Computed values

| Compound | Case | Method | Remark | Result |
|---|---|---|---|---|
| bixbyite indium sesquioxide | La_In center, In position of site symmetry C2, charge state 0 | HSE06 hybrid DFT | - | La–O interatomic distance (2 closest O neighbours) 2.29 Å; La–O bond-stretching stiffness for each of the 2 O atoms closest to La 6.2 eV/Å²; 3rd to 4th shortest La–O interatomic distance 2.36 Å; k_stretch(La–O) for the 3rd–4th nearest O 4.9 eV/Å²; d(La–O) for the 5th–6th nearest O atoms 2.41 Å; La–O stretching force constant for the 5th to 6th nearest O atoms 3.6 eV/Å² |
| Si–Ge bond cleavage in SiH(GeH3)2-GeH3 (a cluster model of SiGe) by HF in aqueous solution | with 3 extra explicit water molecules and 1 M etchant, via an associative route | r²SCAN-D4/SMD//B3LYP-D4 | this method missed its lab check; ωB97M-V's barriers for Ge and SiGe are far above those from measured etch rates | Gibbs energy of activation at 25 °C taken as the largest increase from the reactants or any preceding minimum 105.0 kJ/mol; per-bond log10 TST rate (rate in s⁻¹) for 1 M etchant at T = 25 °C -5.6 |
| single Au atom on freestanding monolayer h-BN with a tetravacancy (one N and its three nearest neighbours missing) | - | HSE06+rVV10 on r²SCAN+rVV10 geometries | the same calculation in r2SCAN+rVV10 missed its lab check | E_sheet + E_free atom − E_sheet+atom at the most stable site 4.86 eV; most favourable site energy, adatom on the perfect sheet taken as zero -4.53 eV |
| gas-phase dissociation TaCl5(py)⁻ → TaCl5⁻ + pyridine | py: pyridine | ωB97M-V//ωB97X-D3(BJ) | not checked against measurements | E_diss at 0 K 0.93 eV |